First-principles data

formula & case & functional & remark & result \\
\hline
decomposition of adsorbed Ni(C$_2$H$_5$)Cl to adsorbed NiCl and adsorbed C$_2$H$_5$ on Al/Ni-terminated NiAl(110) & - & r2SCAN+rVV10//rev-vdW-DF2 & the same calculation in rev-vdW-DF2 missed its lab check & E$_a$ from the adsorbed reactant 0.77 eV \\
reaction (EtCp)* → cyclo[C(CHCH3)CHCHCHCH]* + H* on Ni/Si-terminated NiSi(111) & - & RPBE//rev-vdW-DF2 & the barrier may be too low, as DFT didn't follow the whole path & E$_a$ from the adsorbed reactant 1.44 eV \\
cleavage of bromine from surface-bound MoOBr, with MoO and Br both staying adsorbed, on tetragonal MoSi$_2$(112) terminated by silicon & - & rev-vdW-DF2 & this method missed its lab check & E$_a$ from the adsorbed reactant 0.59 eV \\
BHOC(CF$_3$)(CHC(CF$_3$)(O))* → hfac* + BH* on Ru(0001) & hfac: hexafluoroacetylacetonate & rev-vdW-DF2 & this method missed its lab check & E$_a$ from the adsorbed reactant 1.13 eV \\
breakdown of Co(CH$_2$CCH$_2$)(CO) already adsorbed on cobalt (0001) into Co(CH$_2$CCH$_2$)* and CO* & - & optB88-vdW//rev-vdW-DF2 & the same calculation in rev-vdW-DF2 missed its lab check & E$_a$ from the adsorbed reactant 0.44 eV \\
dissociation of adsorbed Al(CH$_3$)$_3$ into adsorbed Al(CH$_3$)$_2$ and CH$_3$ on Al-terminated θ-CuAl$_2$(001) with 2.2 preadsorbed acetylacetonate ligands per nm² & 1.83 nm² cell, acac: acetylacetonate & rev-vdW-DF2 & this method missed its lab check on clean surfaces' barriers; the layer has a lower arrangement that the search missed; the layer rearranges into a higher form than its reference, and a lower one may exist; the barrier may be too low, as DFT didn't follow the whole path; getting through the layer probably has a higher barrier & E$_a$ from the adsorbed reactant 0.96 eV; E$_a$,app (from the gas-phase reactant) 0.50 eV \\
the reaction Mo(C2H4)Cp2Cl* → MoCp2Cl* + C2H4* on Mo(110) & - & r2SCAN+rVV10//rev-vdW-DF2 & the same calculation in rev-vdW-DF2 missed its lab check & E$_a$ from the adsorbed reactant 0.60 eV \\
dissociation of adsorbed SiH into adsorbed H and Si on Rh(111) & - & rev-vdW-DF2 & this method missed its lab check; the saddle is mainly another motion than the bond's breaking & E$_a$ from the adsorbed reactant 0.56 eV \\